## SnPS3, Tl_Sn center in a sheet, doped with 25% thallium
SCAN results
remark: doubtful
electron affinity: 5.48 eV

## Mo3TaSe8 in Pm, Fe_Mo center (site 3 of 3), 1/6 substitution
PBEsol results
remark: doubtful: it includes the strain energy of another functional's geometry
substitution energy: 1.44 eV

## CuRbCl3 in C2/c
sX-LDA results
remark: doubtful
computed widest gap near the Fermi level: 4.267 eV

## Pd3S in Cmcm, Sb_Pd center (10-fold site), doped with 2.08% antimony
r2SCAN results
remark: doubtful: the average over energy may be far from the value at the Fermi level itself, and can even change the other way
density of states within about 0.4 eV of the Fermi level: 0.499 states/eV per atom

## Fe4Pt3Ni7 in P4/mmm, Li substituting for Ni (site 4 of 4), 7.14% Li
PBEsol results
density of states within about 0.4 eV of the Fermi level: 1.148 states/eV per atom
spin polarisation near the Fermi level: -44.31 %
net spin moment of the cell: 31.81 μB
largest spin moment on one atom: 2.736 μB

## Au3Pd8(100) surface in C2/m, d_slab = 8.5 Å
HSE06 results
remark: doubtful: it includes the strain energy of another functional's geometry
surface energy: 1.46 J/m2

## TiNi2Cu in P4/mmm
vdW-DF3-opt1 results
density of states within about 0.2 eV of the Fermi level: 0.395 states/eV per atom
mean Fermi velocity: 4.231 10⁵ m/s

## TlRb4F5 in I4, V_F (q = 0) center (6-fold site), 40-atom supercell
WC results
net spin moment of the cell: 1 μB
largest spin moment on one atom: 0.469 μB

## Sr2MoO5 in C2/m, W substituting for Mo, 1 in 4
PBEsol results
computed widest gap near the Fermi level: 2.559 eV
computed gap between filled and empty levels: 2.559 eV

## Mo4TeSe2S5, 2D form
Stillinger-Weber (force field) results
energy of mixing from Mo2SeS3 and Mo2Te3Se as such sheets: 16.91 meV/atom

## Te2Se in P63mc, sheet, 4 layers
r²SCAN+D4 results
remark: doubtful
work function: 5.85 eV

## Al2GaSb3 in P2, In_Ga center, 1/4 substitution
LDA results
remark: doubtful: it includes the strain energy of another functional's geometry
substitution energy: 0.13 eV